Calculated properties

Compound; Case; Method; Angle between the HfClO₂ velocity and the surface normal at the moment of escape [deg]; Lateral KE of the ejected HfClO₂ as it comes clear [eV]; Kinetic energy of HfClO₂ in its center-of-mass frame as it clears the surface [eV]; E_k(slab) when the HfClO₂ gets clear of the surface [eV]; Δr_max of the slab atoms as the ejected HfClO₂ comes clear [angstrom]
reconstructed clean monoclinic HfO₂(001) in which each replaced O then gave way to 2 Cl, at 2.8 per nm²; recoil ejection of HfCl from the surface, 25.31 eV outward normal kick, whole HfCl moiety with shared ligands, anchored by 5 Hf-O, 1 Hf-Cl and 1 Cl-Hf bonds, Hf 3.62 Å below the highest atom, 1.06 nm² cell, 0 K, 1 trajectory; r²SCAN molecular dynamics; 26; 0.88; 1.38; 3.16; 1.66